DFT results

langasite-type SNGS | DFT-r2SCAN | ion-clamped dielectric constant (r²SCAN): 3.30